Q: What does r²SCAN give for substitutional tungsten on the titanium site in titanium rhodium arsenide (TiRhAs) (space group P31m) (sublattice concentration 1/9)?
A: The unit-cell parameter a is 6.470 Å, the unit-cell edge length c is 3.711 Å, the average nearest-neighbor distance at the 11-coordinate dopant site is 2.831 Å and the ΔV_atom/V_atom is -0.073 %.